Formula; System; Method; Remark; O 1s BE shift (initial state only) vs. mean O BE of the defect-free film [eV]; Initial-state oxygen 1s core-electron binding energy minus that of the same atom without the defect [eV]
amorphous-phase InGaZnO₄; "O atom (bonded to 2 In and 1 Ga; to 3 In and 1 Ga without the defect; 3.08 Å from the defect) at an O vacancy (charge +2; the missing O was bonded to 3 In and 1 Zn; nearest metals In at 2.1 Å, Zn at 2.2 Å, In at 2.4 Å, In at 2.9 Å and Ga at 3.0 Å)"; r²SCAN; "not checked against measurements; a learned potential made the glass; without the cell's charged background, about 0.2 eV higher per unit of positive charge; with the core hole its sign may differ"; -0.03; -0.14